First-principles data

orthorhombic CHf$_{2}$N$_{3}$Zr$_{2}$ in Imm2, -1% biaxial strain in the (010) plane | PET-OMAD-S (machine-learned potential) | total energy per atom referenced to zero strain: 4.479 meV per atom | mean in-plane normal stress in the tension-positive convention: -6.270 GPa
tetragonal AlZr$_{2}$ in I4/mcm, +1.6% biaxial strain in the (001) plane | EAM (force field) | total energy per atom referenced to zero strain: 2.998 meV per atom | mean in-plane normal stress in the tension-positive convention: 1.361 GPa
monoclinic lanthanum orthotantalate, -1.5% uniaxial strain along [100] | PET-OMat-S (machine-learned potential) | total energy per atom referenced to zero strain: 1.292 meV per atom | σ (uniaxial, tension positive): -2.086 GPa
2H-WSe2 in P63/mmc, -1.6% biaxial strain in the (0001) plane | PET-OMAD-S+D3(BJ) (machine-learned potential) | total energy per atom referenced to zero strain: 8.024 meV per atom | mean in-plane normal stress in the tension-positive convention: -4.340 GPa
trigonal C$_{2}$MoSi in P3m1, +1.5% biaxial strain in the (0001) plane, other dimensions held | PET-OMat-S (machine-learned potential) | total energy per atom referenced to zero strain: 6.964 meV per atom | mean in-plane normal stress in the tension-positive convention: 6.163 GPa
rhombohedral CIn$_{2}$Te in R3m, -2% biaxial strain in the (0001) plane | PBEsol | total energy per atom referenced to zero strain: 9.920 meV per atom | mean in-plane normal stress in the tension-positive convention: -3.145 GPa
rhombohedral Mg$_{3}$Se$_{4}$Zn in R$\bar{3}$m, +4.5% shear strain between [0001] and [1-100] | PET-OMat-S (machine-learned potential) | total energy per atom referenced to zero strain: 4.367 meV per atom | shear stress τ: 1.562 GPa
monoclinic Cu$_{3}$Pt in C2/m, -0.75% biaxial strain in the (100) plane | MACE-MPA-0 (machine-learned potential) | total energy per atom referenced to zero strain: 1.395 meV per atom | mean in-plane normal stress in the tension-positive convention: -2.326 GPa